First-principles data

* ordered InP₀.₈Sb₀.₂ (space group R3m, no. 160): r2SCAN+rVV10 formation energy from the elements -0.28 eV atom⁻¹